Simulation summary

Task: estimate the DFT-HSE06 result for AgAlSSe (101) in I212121 (top layer Ag, then S, from the bulk band edges).
Answer: ionization potential 6.38 eV

Task: estimate the DFT-HSE06 result for MgO10P2Ti2 (10-1) in P21/c (top layer O, then O, O, half a plane of P, O, O and Ti, from the bulk band edges).
Answer: ionization potential 10.51 eV

Task: estimate the DFT-HSE06 result for CoCr2GaO6 (11-20) in R3 (top layer O, then 2 O, from the bulk band edges).
Answer: ionization potential 7.40 eV

Q: What does DFT-HSE06 give for Ba2F2Te (103) in I4/mmm (top layer F, then Ba, from the bulk band edges)?
A: The ionization potential is 4.11 eV.

Task: estimate the DFT-r2SCAN result for wurtzite-derived zinc titanium nitride (010) (top layer ZnTiN2, then ZnTiN2, pattern: 1 of 2 that end so, from the bulk band edges).
Answer: ionization potential 4.83 eV

Q: What does DFT-HSE06 give for delafossite AgLuO2 (01-15) in R-3m (top layer half a plane of Ag, then O, from the bulk band edges)?
A: The ionization potential is 5.61 eV.

Task: estimate the DFT-HSE06 result for Ba2BiInSe5 (100) in Cmc21 (top layer half a plane of Ba2BiInSe5, then Ba2BiInSe5, from the bulk band edges).
Answer: ionization potential 5.05 eV

Q: What does r2SCAN+rVV10 give for mixed-valence perovskite AuCsI3 (112) (top layer I, then I and Cs2Au2I2, from the bulk band edges)?
A: The ionization potential is 5.96 eV.

Task: estimate the DFT-r2SCAN result for potassium permanganate (100) in Pnma (top layer O, then Mn, 2 O and KO, from the bulk band edges).
Answer: ionization potential 8.66 eV

Q: What does r2SCAN+rVV10 give for the (100) surface of K3AuO in Pm-3m (ending in K2O over KAu, from the bulk band edges)?
A: The ionization potential is 2.65 eV.

Task: estimate the DFT-r2SCAN result for AgCdCuS4Si (112) in I-4 (top layer S, then 2 S, from the bulk band edges).
Answer: ionization potential 5.86 eV

Task: estimate the DFT-HSE06 result for C2H6N4O4PRb (110) in Fdd2 (top layer H, then O (out of O2H2), N, C (out of CH), H, H (out of CH), H, ON, OH2 (out of O2H2), 2 N and O, from the bulk band edges).
Answer: ionization potential 7.56 eV

Task: estimate the DFT-HSE06 result for ordered Ge0.125Si0.875O2 (01-11) in P3121 (top layer 4 O, then Ge2Si10O16, from the bulk band edges).
Answer: ionization potential 10.30 eV

Q: What does DFT-HSE06 give for beta-nickel oxalate (001) (top layer O, then O and C, from the bulk band edges)?
A: The ionization potential is 8.85 eV.

Task: estimate the DFT-r2SCAN result for BBaBiS4 (001) in C2/m (top layer 2 S, then B, from the bulk band edges).
Answer: ionization potential 6.05 eV

Q: What does DFT-HSE06 give for the (101) surface of CdGeN2 in I-42d (ending in half a plane of N over Cd, from the bulk band edges)?
A: The ionization potential is 5.58 eV.